First-principles data

According to HISS, Zr3STe3Se2 in P1 (remark: doubtful) has a computed smallest direct gap of 1.465 eV.